Calculated properties

compound; functional; energy of formation [eV per atom]
delafossite copper(I) gallium oxide; HSE06+D3; -1.43